compound & space group & system & functional & quadrupole coupling eQVzz/h of ⁶⁹Ga [MHz] & net spin on the atom (in its Voronoi cell) [electrons] \\
\hline
GaN & - & Li-Si pair ($\mathrm{Li_{Ga}}$–$\mathrm{Si_{Ga}}$), charge +1, spin 1, about C1 symmetry, nucleus: Ga with 4 N at 1.92 to 1.95 Å, 1.95 Å from the atom with the most spin & r²SCAN on HSE06 geometries & 11.3 & -0.007 \\
β-Ga$_2$O$_3$ & C2/m, No. 12 & C-C pair ($\mathrm{C_{O}}$–$\mathrm{C_{O}}$), charge +1, spin 1/2, on the O site with 3 Ga at a mean 1.91 Å and the O site with 3 Ga at a mean 1.91 Å, about Ci symmetry, nucleus: Ga with 3 O at 1.81 to 1.87 Å and 1 C at 1.97 Å, 1.97 Å from the atom with the most spin, mean of 2 alike & PBEsol on HSE06 geometries & -17.6 & 0.080 \\